First-principles data

formula  functional  remark  result
amorphous Si95Zr5 oxynitride with 95% N  r2SCAN+rVV10  a learned potential made the glass; this method failed its lab check; its conductivities tend to be low  vibrational thermal conductivity at 100 K in the Allen–Feldman model 0.461 W/(m·K); vibrational thermal conductivity at 150 K in the Allen–Feldman model 0.764 W/(m·K); vibrational thermal conductivity at 200 K in the Allen–Feldman model 1.01 W/(m·K); vibrational thermal conductivity at 250 K in the Allen–Feldman model 1.19 W/(m·K); vibrational thermal conductivity at 400 K in the Allen–Feldman model 1.52 W/(m·K); vibrational thermal conductivity at 500 K in the Allen–Feldman model 1.63 W/(m·K)
Sn7As25Se68 glass  r2SCAN+rVV10  a learned potential made the glass; this method failed its lab check; its conductivities tend to be low  vibrational thermal conductivity at 600 K in the Allen–Feldman model 0.150 W/(m·K)